First-principles data

Formula & Space group & Functional & Result \\
\hline
K$_2$Nd$_2$IrO$_7$ & R$\bar{3}$c & r2SCAN meta-GGA & Ir-site V$_{zz}$ 6.21 ×10²¹ V/m²; iridium electric field gradient (EFG) asymmetry parameter 0.03 \\
Tl$_2$Ba$_4$Cu$_2$HgO$_{10}$ & I4/mmm & r²SCAN+U & Hg-site V$_{zz}$ -79.0 ×10²¹ V/m²; mercury electric field gradient (EFG) asymmetry parameter 0.00; magnitude of C$_Q$(Hg) 739 MHz; highest zero-field quadrupole resonance frequency of the Hg nuclei 369 MHz \\